Computed values

IrW gate electrode on HfO2; r2SCAN with HSE06 band edges (remark: a learned potential made the glass; doubtful); hole barrier 3.621 eV
crystalline MoRh on amorphous HfO2 with 2 O/nm² between them; r2SCAN with HSE06 band edges (remark: a learned potential made the glass; doubtful); hole barrier 3.452 eV
amorphous P0.9Y0.1O2.4 on GaN; r2SCAN with hybrid band edges (remark: a learned potential made the glass); hole barrier 1.055 eV
Re3Ta on amorphous ZrO2; r2SCAN with HSE06 band edges (remark: a learned potential made the glass; doubtful); hole barrier 3.804 eV